| Crystal | Symmetry | System | Functional | Remark | Result |
|---|---|---|---|---|---|
| carbon on oxygen's site in a stack of monoclinic HfO2(010) sandwiched between TiN(001) electrodes | - | 9.3 Å from the electrode's outer plane at interface 1, in the monoclinic HfO2, at a site bonded to 3 Hf, 9.4×10¹³ per cm² | LAK | one site in one model; includes a wider rearrangement of the stack; a lone defect's would differ; not checked against measurements | E_form at the electrode EF vs. graphite and molecular O2 7.25 eV |
| HfOF2 in amorphous form | - | reaction Hf(CH3)2* + F* + CH4(g) → Hf(CH3)3* + HF(g) at a top Hf atom (originally bonded to 6 F), 1.39 nm² cell | RPBE//r2SCAN+rVV10 | not checked against measurements; one site of one small amorphous model | reaction energy of the ligand's uptake 2.16 eV |
| gaseous AgH | - | name: silver monohydride | r2SCAN-D4//ωB97X-D3(BJ) | not checked against measurements | vertical ionization potential 9.34 eV; adiabatic ionisation energy 9.30 eV; vertical electron affinity (VEA) 0.62 eV; EA_adiab 0.66 eV; vertical electron detachment energy of the anion 0.69 eV |
| Ru(dmbd)(CO) adsorbed on Al-terminated RuAl(100) | - | dmbd: 2,3-dimethylbutadiene | rev-vdW-DF2 | - | q_ads (Bader) -2.05 e; Δφ on adsorption at 1.07 nm² per adsorbate 0.15 eV; highest harmonic vibrational frequency of the adsorbate 3036 cm^-1 |
| clean amorphous InGaZnO4 | - | C atom (in C5HF6O2; bonded to 3 F and C; one of 2 alike) of reacted hexafluoroacetylacetone (enol) (split into C5HF6O2 (on In and Zn) and H (on O)), coverage 0.86 per nm² | r2SCAN+rVV10 | one small patch, and a learned potential made the glass; other products may be lower | d_min(C–F) 1.32 Å; longest C-F bond distance 1.35 Å; d(C–C) 1.55 Å; height above the topmost non-hydrogen atom of the adsorbate-free surface 2.1 Å |
| diamond cubic silicon | Fd-3m, no. 227 | substitutional In dopant complexed with a substitutional In dopant, charge -1, spin 1/2, about D3d symmetry, nucleus: Si with 4 Si at 2.34 to 2.36 Å, 5.83 Å from the atom with the most spin, mean of 6 alike | r2SCAN on HSE06 geometries | - | site spin magnetisation (Voronoi-cell integration) 0.015 electrons |
| an isolated pair of neutral Ti and Te atoms | - | lowest electronic state found, classical scattering by the repulsive part of the potential, by centre-of-mass energy | scalar-relativistic CCSD(T) | not checked against measurements; less sure, as one determinant describes the pair poorly | diffusion cross section at 100 eV 4.78 Å²; diffusion cross section at 300 eV 2.89 Å²; diffusion cross section at 1000 eV 1.47 Å²; diffusion cross section at 3000 eV 0.751 Å² |
| Y-doped tetragonal (P42/nmc) Hf0.5Zr0.5O2 with Y on 6.25% of cation sites and compensating vacancies on 1.56% of O sites | - | clamped to the polar phase's (001) plane at -3% biaxial strain, in its own lowest orientation, one quasi-random Hf15Zr15Y2O63 cell | HSE06 on r2SCAN+rVV10 geometries | not checked against measurements | highest occupied level relative to that of the polar Pca2_1 film, aligned at the anions -0.04 eV; conduction band edge relative to that of the polar Pca21 film, with levels aligned at the anions 0.73 eV |
| Si0.5Ge0.5(100)(2×1) at 1 ML Cl coverage (one Cl on each dimer atom) | - | reaction B2H6 → B2H5* + H*, 1.22 nm² cell | rev-vdW-DF2//r2SCAN+rVV10 | r2SCAN+rVV10 missed its lab check on barriers; a lower path may exist; one random arrangement of the alloy | transition-state energy relative to the adsorbed state 1.88 eV; saddle-point energy relative to the isolated reactants 1.70 eV |
| cyclo[C(CH2CH3)CH2CH2CH2CH2]* + * → cyclo[C(CH2CH3)CH2CH2CH2CH]* + H* over Ni(111) | - | - | harmonic transition-state theory on optB88-vdW//rev-vdW-DF2 | the same calculation in rev-vdW-DF2 missed its lab check on barriers | log10 of the forward rate coefficient in s⁻¹ at 200 °C 9.9; log10 of the forward rate coefficient in s⁻¹ at 300 °C 10.4; log10 of the forward rate coefficient in s⁻¹ at 400 °C 10.8; log10 of the reverse rate constant in s⁻¹ at 300 °C, per site at unit coverages 5.4 |
| GeSi3 | P-4m2, no. 115 | Na atom occupying a Ge lattice site, an ordered alloy, in the growth that favours it most, with chemical potentials relative to the elements of -0.42 eV for Na and 0 eV for Ge | r2SCAN with HSE06 band edges | not converged with the cell's size; not checked against measurements | formation energy in the +1 charge state with the Fermi level at the valence band maximum 4.03 eV; formation energy in the 0 charge state with the Fermi level at the valence band maximum 4.30 eV; formation energy in the -1 charge state with the Fermi level at the valence band maximum 5.08 eV; defect formation energy with EF halfway between the VBM and CBM 4.30 eV |
| hydroxylated α-Al2O3(0001), with 15.3 bridging OH per nm² | - | O atom (in C9H21O3Ti; bonded to C and Ti; accepting an H bond from O; one of 3 alike) of the adsorbed product of the step O-H* + Ti(OiPr)4 → O-Ti(OiPr)3* + iPrOH, coverage 0.73 per nm² | HSE06 ΔSCF on r2SCAN+rVV10 geometries | its lab check passed, but had no case like this; the product may have lower forms | O 1s core-level binding energy (CLBE, from the surface's pre-adsorption vacuum level, aligned to one measured peak) 534.85 eV; O 1s core-level shift with respect to the substrate line 0.69 eV |
| alpha-quartz SiO2 | P3221 | C on O's site next to C on O's site, charge -1, spin 1/2, about C1 symmetry, nucleus: O with 2 Si at 1.60 to 1.64 Å, 2.86 Å from the atom with the most spin | r2SCAN on HSE06 geometries | in a test radical the isotropic part was over 25% off the all-electron value | Fermi contact hyperfine coupling a_iso of ¹⁷O -12.2 MHz; ¹⁷O anisotropic hfi parameter (A∥ − a)/2 -1.96 MHz |
| breaking of the Si–Br bond in SiH3-Br by aqueous HF2⁻ | - | 3 further explicit waters, etchant at 1 mol/L, associative path | r2SCAN-D4/SMD//B3LYP-D4 | this method missed its lab check; no saddle was found, so a constrained structure stands in for it | ΔG_TS2 relative to the free reactants (Si-Br breaking, T = 25 °C) -12.0 kJ/mol |
| hydrogen-terminated Ge(110) surface | - | reaction Si3H8(g) + H* → Si2H5* + SiH4(g) (exchange with a surface group; the molecule's Si atom gives one of its own H atoms to the leaving group, and takes the surface's) at a surface Ge atom, 1.36 nm² cell | r2SCAN+rVV10 | - | lower bound on the TS imaginary frequency 69 cm^-1 |
| amorphous indium-zinc oxide (2:1 In:Zn) | - | Zn atom (neighbours O at 1.97, 1.97, 1.98, 2.17 and 2.27 Å; nearest metal Zn at 2.99 Å; 2.39 Å from the defect) at interstitial H (charge 0; as H on metal; nearest metals Zn at 1.7 Å, Zn at 2.4 Å, In at 2.8 Å, In at 3.1 Å and Zn at 3.2 Å) | r2SCAN meta-GGA | a learned potential made the glass; the structure isn't a minimum in HSE06; the isotropic part lacks core polarization; this form is never the stable one in HSE06 | zinc-67 isotropic hyperfine constant -12.5 MHz; ⁶⁷Zn hyperfine principal value (smallest in magnitude) -11.6 MHz; intermediate-magnitude principal value of the ⁶⁷Zn hyperfine tensor -12.8 MHz; ⁶⁷Zn hyperfine principal value (largest in magnitude) -13.2 MHz |
| gas-phase EI fragmentation HNSi + e⁻ → [NH]⁺ + Si + 2e⁻ | - | parent molecule: iminosilylene | PBE0-D3(BJ)//ωB97X-D3(BJ) | not checked against measurements; a ground state's spin is unsure | thermodynamic threshold energy at 0 K 19.95 eV |
| the gas-phase dissociation CH3CF3⁺ → CF3CH2 + H⁺ | - | parent molecule: 1,1,1-trifluoroethane | ωB97M-V//ωB97X-D3(BJ) | not checked against measurements | dissociation energy at 0 K 5.70 eV |
| chlorine-terminated Si(110) surface | - | neutral C atom on Si's site, 1.25 nm² cell | r2SCAN+rVV10 | includes the strain of a crowded layer | mean C–host bond length ⟨d⟩ at a site in the outermost atomic layer 1.94 Å; avg. C-host bond length (C in atomic layer 2) 1.97 Å; d_mean of the C–host bonds, C in the 3rd atomic layer 1.99 Å; mean length of the C atom's bonds to the host (in the fourth atomic layer) 2.01 Å; average C–host bond length for C in the sixth atomic layer 2.01 Å |
| OH adsorbed on bare rutile TiO2(110) | - | coverage 0.87 per nm², intact | r2SCAN+rVV10 | not checked against measurements; a self-trapped state could be lower; the gap nearly closes, so it's sensitive to the cell and method; depends on the slab's thickness; a bond of the surface opens | ΔE_ads (negative means binding) -1.35 eV |
| isolated neutral Ar–Ga atom pair | - | lowest electronic state found, relative to the separate atoms | scalar-relativistic LDA | not checked against measurements | V(r = 0.5 Å) 1077.7 eV; V(r = 0.6 Å) 581.1 eV; V(r = 0.7 Å) 332.3 eV; V(r = 0.8 Å) 204.6 eV; V(r = 0.9 Å) 133.0 eV; V(r = 1 Å) 88.75 eV |
| vacancy-compensated 12.5 cation% Al-doped HfO2 in the polar Pca21 structure (3.12% of O sites vacant, dopants grouped on neighbouring cation sites) | - | stress-free, Hf28Al4O62 cell, single domain, axis 1 the long one and 3 along the polarization as counted from fluorite | DFT (PBEsol) | not checked against measurements | elastic stiffness coefficient c11 (Voigt notation) 306 GPa; elastic stiffness coefficient c22 (Voigt notation) 358 GPa; elastic stiffness coefficient c33 (Voigt notation) 355 GPa; elastic stiffness coefficient c23 (Voigt notation) 121 GPa; elastic stiffness coefficient c13 (Voigt notation) 91 GPa; elastic stiffness coefficient c12 (Voigt notation) 126 GPa |
| gaseous CoMe(CO)2 | - | name: dicarbonyl(methyl)cobalt | ωB97M-V//ωB97X-D3(BJ) | spin-contaminated | RMS radius of the orbital vacated by vertical ionization 1.7 Å |
| C2H6* → C2H5* + H* on Ir(211) | - | - | RPBE//rev-vdW-DF2 | not checked against measurements | ΔE of reaction with adsorbates at infinite separation -0.61 eV |